{"compound": "Cl5CsPd2", "space_group": "Pnma", "method": "r2SCAN+rVV10", "Pugh ratio (K/G)": 3.45, "longitudinal acoustic velocity [km/s]": 2.43, "shear sound velocity [km/s]": 1.11, "average speed of sound [km/s]": 1.25, "θ_D [K]": 125, "minimum lattice thermal conductivity [W m-1 K-1]": 0.29}
{"compound": "Ru6SnTi5", "space_group": "Immm", "method": "r2SCAN", "remark": "metallic, and in good metals electrons carry most of the heat", "Pugh ratio (K/G)": 1.91, "longitudinal acoustic velocity [km/s]": 6.53, "shear sound velocity [km/s]": 3.63, "average speed of sound [km/s]": 4.04, "θ_D [K]": 491, "minimum lattice thermal conductivity [W m-1 K-1]": 1.3}
{"compound": "Cu2Pt3Sc2", "space_group": "C2/m", "method": "r2SCAN", "remark": "metallic, and in good metals electrons carry most of the heat", "Pugh ratio (K/G)": 5.19, "longitudinal acoustic velocity [km/s]": 3.83, "shear sound velocity [km/s]": 1.50, "average speed of sound [km/s]": 1.70, "θ_D [K]": 201, "minimum lattice thermal conductivity [W m-1 K-1]": 0.60}
{"compound": "La2GaSn2", "space_group": "C2/m", "method": "r2SCAN", "remark": "metallic, and in good metals electrons carry most of the heat", "Pugh ratio (K/G)": 1.72, "longitudinal acoustic velocity [km/s]": 3.90, "shear sound velocity [km/s]": 2.23, "average speed of sound [km/s]": 2.48, "θ_D [K]": 239, "minimum lattice thermal conductivity [W m-1 K-1]": 0.49}